Calculated properties

## p(2×1)-O/Mo(110) (0.5 ML, threefold hollow), O atom (in C6H15O3Si; bonded to C and Si, and to Mo of the surface) of reacted Si(OEt)4 (split into C6H15O3Si (on Mo and O) and C2H5O (on Mo)), areal coverage of 0.89 per square nanometer
r²SCAN+rVV10 results
remark: other products may be lower
O–C bond length: 1.46 Å
O–Si bond length: 1.67 Å
r(O_ads–Mo_surf): 2.35 Å
vertical distance above the highest heavy atom of the adsorbate-free surface: 1.2 Å

## SiO₂ (amorphous, dried, strained and exposed Si, free OH: 1.4/nm²), O atom (in C7H6O; bonded to C, and to Si of the surface) of reacted benzaldehyde (inserted into a surface Si-O bond), areal coverage of 0.69 per square nanometer
r²SCAN+rVV10 results
remark: one small patch, and a learned potential made the glass; the surface is metastable, as it has a lower form; other products may be lower
O–C bond length: 1.40 Å
r(O_ads–Si_surf): 1.63 Å
vertical distance above the highest heavy atom of the adsorbate-free surface: 0.1 Å

## surface-hydroxylated (0001) α-Al₂O₃ (areal density of bridging OH = 15.3 nm⁻²), O atom (in C2H6AlO3; bonded to C and O; accepting an H bond from O) of the adsorbed product of the step O-AlMe2* + O3 → O-AlMe(OOOMe)* (earlier: AlMe3 monomer binds at O-H and loses Me as CH4), areal coverage of 0.73 per square nanometer
r²SCAN+rVV10 results
remark: the product may have lower forms
O–C bond length: 1.42 Å
O-O bond distance: 1.46 Å
H···acceptor distance of the hydrogen bond accepted from O: 1.95 Å
vertical distance above the highest heavy atom of the adsorbate-free surface: 2.7 Å

## hydroxylated monoclinic HfO2(001), with 7.6 bridging OH per nm², O atom (in C2H3O2; bonded to C; accepting 2 H bonds from O) of reacted acetic acid (split into C2H3O2 (on Hf) and H (on O)), coverage 0.95 per nm²
r²SCAN+rVV10 results
remark: other products may be lower
O–C bond length: 1.25 Å
shortest H···acceptor distance among hydrogen bonds accepted from O: 1.59 Å
vertical distance above the highest heavy atom of the adsorbate-free surface: 2.0 Å

## bare, unpassivated amorphous InGaZnO₄, O atom (bonded to C) of intact adsorbed CoCp(CO)2, areal coverage of 0.86 per square nanometer
r²SCAN+rVV10 results
remark: one small patch, and a learned potential made the glass; a bond of the surface opens
O–C bond length: 1.15 Å
vertical distance above the highest heavy atom of the adsorbate-free surface: 0.2 Å

## (2×2)-O/Ru(0001) (0.25 ML, hcp hollow), O atom (bonded to C, and to 2 Ru of the surface; accepting an H bond from O) of intact adsorbed hexafluoroacetylacetone (enol), areal coverage of 0.99 per square nanometer
r²SCAN+rVV10 results
O–C bond length: 1.40 Å
shortest O–Ru bond length to the surface: 2.15 Å
longest O–Ru bond length to the surface: 2.25 Å
H···acceptor distance of the hydrogen bond accepted from O: 1.91 Å
vertical distance above the highest heavy atom of the adsorbate-free surface: 0.7 Å

## bare, unpassivated (110) NiAl, O atom (bonded to C, and to Al of the surface; accepting an H bond from O) of intact adsorbed hexafluoroacetylacetone (enol), areal coverage of 1.08 per square nanometer
r²SCAN+rVV10 results
O–C bond length: 1.38 Å
r(O_ads–Al_surf): 1.85 Å
H···acceptor distance of the hydrogen bond accepted from O: 1.71 Å
vertical distance above the highest heavy atom of the adsorbate-free surface: 1.9 Å

## bare, unpassivated (100) MgO, O atom (in C5H7O2; bonded to C, and to Mg of the surface; accepting an H bond from O; one of 2 alike) of reacted acetylacetone (enol) (split into C5H7O2 (on Mg) and H (on O)), areal coverage of 0.71 per square nanometer
r²SCAN+rVV10 results
remark: other products may be lower
O–C bond length: 1.26 Å
r(O_ads–Mg_surf): 2.03 Å
H···acceptor distance of the hydrogen bond accepted from O: 2.04 Å
vertical distance above the highest heavy atom of the adsorbate-free surface: 2.1 Å

## (2×1)-reconstructed Si(100) surface with one Si–OH and one Si–H per dimer, all Si–OH on the same side of the row, O atom (bonded to C and Hf; accepting an H bond from O; one of 4 alike) of intact adsorbed Hf(OMe)4, areal coverage of 0.85 per square nanometer
r²SCAN+rVV10 results
O–C bond length: 1.42 Å
O–Hf bond length: 2.00 Å
H···acceptor distance of the hydrogen bond accepted from O: 1.78 Å
vertical distance above the highest heavy atom of the adsorbate-free surface: 1.5 Å

## clean, distorted cubic TaN(100) surface, O atom (in C3H5O2; bonded to C, and to Ta of the surface; one of 2 alike) of reacted EtCOOH (split into C3H5O2 (on Ta) and H (on Ta)), areal coverage of 0.65 per square nanometer
r²SCAN+rVV10 results
remark: the thin slab distorts; the surface is metastable, as it has a lower form; other products may be lower
O–C bond length: 1.27 Å
r(O_ads–Ta_surf): 2.12 Å
vertical distance above the highest heavy atom of the adsorbate-free surface: 1.5 Å

## pristine p(2×2)-reconstructed Ge(100) with buckled dimers, O atom (in CO; bonded to C) of reacted Mo(CO)6 (split into C5MoO5 (on Ge) and CO (on Ge)), areal coverage of 0.78 per square nanometer
r²SCAN+rVV10 results
remark: other products may be lower
O–C bond length: 1.14 Å
vertical distance above the highest heavy atom of the adsorbate-free surface: 2.0 Å

## gaseous (cyclopentadienyl)trimethoxotitanium (TiCp(OMe)3), O atom (bonded to C and Ti; one of 3 alike), isolated molecular species
r²SCAN+rVV10 results
O–C bond length: 1.39 Å
O–Ti bond length: 1.82 Å

## bare RuAl(110), O atom (bonded to C) of intact adsorbed Co(CO)3(NO), coverage 1.00 per nm²
r²SCAN+rVV10 results
remark: at best metastable, as a reacted form is lower
O–C bond length: 1.14 Å
vertical distance above the highest heavy atom of the adsorbate-free surface: 4.6 Å

## adsorbate-free Cu (111) facet, O atom (in C4FeO4; bonded to C; one of 4 alike) of reacted Fe(CO)5 (split into C4FeO4 (on Cu) and CO (on Cu)), areal coverage of 1.14 per square nanometer
r²SCAN+rVV10 results
remark: other products may be lower
O–C bond length: 1.17 Å
vertical distance above the highest heavy atom of the adsorbate-free surface: 2.5 Å

## β-N₄Si₃, C_Si-Oᵢ pair, C1 geometry, q = -2
HSE06 at r²SCAN's lattice results
remark: further local modes may be missing
O-C bond distance at the defect site: 1.214 Å

## gaseous triisopropoxoaluminium (Al(OiPr)3), O atom (bonded to C and Al; one of 3 alike), isolated molecular species
r²SCAN+rVV10 results
O–C bond length: 1.42 Å
O–Al bond length: 1.69 Å

## adsorbate-free Co (0001) facet, O atom (bonded to C, and to 3 Co of the surface) of intact adsorbed MeCHO, areal coverage of 1.19 per square nanometer
r²SCAN+rVV10 results
O–C bond length: 1.37 Å
shortest O–Co bond length to the surface: 2.01 Å
longest O–Co bond length to the surface: 2.06 Å
vertical distance above the highest heavy atom of the adsorbate-free surface: 1.5 Å

## bare CoSi2(111), ending in a Si-Co-Si trilayer, O atom (bonded to C, and to Si of the surface) of intact adsorbed CF3COOH, coverage 0.91 per nm²
r²SCAN+rVV10 results
remark: at best metastable, as a reacted form is lower
O–C bond length: 1.36 Å
r(O_ads–Si_surf): 1.73 Å
vertical distance above the highest heavy atom of the adsorbate-free surface: 1.4 Å

## bare, unpassivated (100) TiN, O atom (bonded to C; 5.3 Å above the adsorbate-free surface's top heavy atom) of intact adsorbed Mo(CO)6, areal coverage of 0.86 per square nanometer
r²SCAN+rVV10 results
O–C bond length: 1.14 Å

## adsorbate-free W (110) facet, O atom (bonded to C and Hf, and to W of the surface; one of 3 alike) of intact adsorbed Hf(OMe)4, areal coverage of 0.88 per square nanometer
r²SCAN+rVV10 results
O–C bond length: 1.42 Å
O–Hf bond length: 2.13 Å
r(O_ads–W_surf): 2.09 Å
vertical distance above the highest heavy atom of the adsorbate-free surface: 2.3 Å

## adsorbate-free Rh (111) facet, O atom (in CO; bonded to C; one of 2 alike) of reacted Mo(CO)6 (split into C4MoO4 (on Rh) and 2 × CO (on Rh)), areal coverage of 1.01 per square nanometer
r²SCAN+rVV10 results
remark: other products may be lower
O–C bond length: 1.18 Å
vertical distance above the highest heavy atom of the adsorbate-free surface: 2.6 Å

## 4H-CSi, N_C-Oᵢ pair, 4H structure, net charge +1, Cs-symmetric geometry
HSE06 at r²SCAN's lattice results
O-C bond distance at the defect site: 1.408 Å
average distance between the defect N atom and 3 neighboring Si atoms: 1.842 Å

## bare AlN(10-10), O atom (bonded to C, and to Al of the surface) of intact adsorbed acetic acid, coverage 1.08 per nm²
r²SCAN+rVV10 results
remark: at best metastable, as a reacted form is lower
O–C bond length: 1.41 Å
r(O_ads–Al_surf): 1.76 Å
vertical distance above the highest heavy atom of the adsorbate-free surface: 1.7 Å

## Ir(111)-(2×2) with 0.25 ML of O in fcc sites, O atom (in C2H5O; bonded to C, and to Ir of the surface) of reacted Si(OEt)4 (split into C6H15O3Si (on Ir and O) and C2H5O (on Ir)), areal coverage of 0.98 per square nanometer
r²SCAN+rVV10 results
remark: other products may be lower
O–C bond length: 1.40 Å
r(O_ads–Ir_surf): 1.96 Å
vertical distance above the highest heavy atom of the adsorbate-free surface: 0.8 Å

## gaseous (3-aminopropyl)triethoxysilane (APTES), O atom (bonded to C and Si; one of 3 alike), isolated molecular species
r²SCAN+rVV10 results
O–C bond length: 1.43 Å
O–Si bond length: 1.63 Å